DFT results

WTi$_2$Si$_2$C$_5$ in R3m by hybrid DFT (HSE06) => calculated E$_g$ 0.00 eV
ReSnS$_2$Se$_2$ in P$\bar{3}$m1 by mBEEF (remark: doubtful: it includes the strain energy of another functional's geometry) => heat of formation -0.05 eV per atom